Computed values

The band of the bend of GeH bonded to Ge and two Si (2 modes per cell) at the reacting site after the step AsH3(g) → AsH2* + H* (at the two atoms of one dimer (bare Ge and bare Ge)) on otherwise H-covered Si(001)-2×1 (2.4 nm² cell) was studied in rev-vdW-DF2 (remark: not checked against measurements; the product may have lower forms), where its IR intensity per cell with the field normal to the surface equals 0.3 km/mol.